{"compound": "Cs2Ga2As2O", "system": "(110)-cut slab, ~8 Å thick, indexed on the ordered crystal's axes", "method": "r²SCAN", "CBM depth below vacuum [eV]": 1.44}
{"compound": "trigonal In3Ga5Se8", "space_group": "P3m1", "system": "point defect V_Se⁰ (site 8 of 8), 64-atom supercell", "method": "HSE06+D3(BJ)", "theoretical max. energy gap near E_F [eV]": 0.930, "theoretical HOMO-LUMO energy gap ΔE_HL [eV]": 0.930}